Si(110) slab with every first-layer Si singly terminated by H, Ru atom (bonded to 4 O) of intact adsorbed RuO4, at a coverage of 0.80/nm²
functional: HSE06 ΔSCF on r²SCAN+rVV10 geometries
remark: its lab check passed, but had no case like this; its calibration, in a metal, may not carry over; at best metastable, as a reacted form is lower; a bond of the surface opens; less sure, as electrons probably drifted into a level that the hole pulls down; functionals disagree widely; less sure for a transition metal in a compound
Ru 3d5/2 BE (vs. E_vac of the adsorbate-free surface, one-point calibration to experiment): 289.41 eV

bare (101̄0)-oriented β-Si₃N₄ surface, Ru atom (bonded to 10 C, and to Si of the surface) of intact adsorbed RuCp2, at a coverage of 0.76/nm²
functional: r²SCAN ΔSCF on r²SCAN+rVV10 geometries
remark: its lab check passed, but had no case like this; its calibration, in a metal, may not carry over; less sure, as electrons probably drifted into a level that the hole pulls down; less sure for a transition metal in a compound
Ru 3d5/2 BE (vs. E_vac of the adsorbate-free surface, one-point calibration to experiment): 287.93 eV

O-precovered Ru(0001) (0.25 ML, hcp sites, 2×2), surface Ru atom (bonded to 9 Ru, and to Br of the adsorbate; 1.2 Å below the adsorbate-free surface's top heavy atom; one of 2 alike) beside reacted TiBr4 (split into Br3Ti (on O and Ru) and Br (on Ru)), at a coverage of 0.99/nm²
functional: RPBE ΔSCF on r²SCAN+rVV10 geometries
remark: its lab check passed, but had no case like this; other products may be lower
EB(Ru 3d5/2) (EF = 0, calibrated to one experimental line): 279.60 eV
Ru 3d5/2 chemical shift referenced to the substrate's own Ru 3d5/2 line: -0.40 eV

clean C54-TiSi₂(001) slab, Ru atom (bonded to 4 C, and to 2 Si and 2 Ti of the surface) of intact adsorbed RuCp2, at a coverage of 0.64/nm²
functional: RPBE ΔSCF on r²SCAN+rVV10 geometries
remark: its lab check passed, but had no case like this; the thin slab distorts; the surface is metastable, as it has a lower form; partly dissociated, with a bond stretched by over 18%; its calibration, in a metal, may not carry over; a bond of the surface opens; less sure for a transition metal in a compound
EB(Ru 3d5/2) (EF = 0, calibrated to one experimental line): 279.24 eV

clean W(110), Ru atom (bonded to 8 C, and to W of the surface) of intact adsorbed RuCpEt(CO)2, at a coverage of 0.88/nm²
functional: r²SCAN ΔSCF on r²SCAN+rVV10 geometries
remark: its lab check passed, but had no case like this; its calibration, in a metal, may not carry over; less sure for a transition metal in a compound
EB(Ru 3d5/2) (EF = 0, calibrated to one experimental line): 280.60 eV